Computed values

We ran r²SCAN on substitutional aluminum (Al_Hf) near the interface in an amorphous HfO₂-on-Al₂O₃ stack, both layers amorphous (1.1 Å into the amorphous HfO2 from interface 2, at a site bonded to 6 O) (remark: one site in one model; a metastable level in HSE06; the glass itself may hold the carrier; the same calculation in HSE06 missed its lab check) and found that its (0/-1) charge transition level above the a-HfO₂ VBM is 0.41 eV.

We ran HSE06 on an O vacancy near the interface of amorphous HfO2 on amorphous SiO2 (0.8 Å into the amorphous SiO2 from interface 1) (remark: one site in one model; a metastable level; a lower state of another sort isn't counted; this method missed its lab check) and found that its (-1/-2) charge transition level above the a-HfO₂ VBM is 4.49 eV.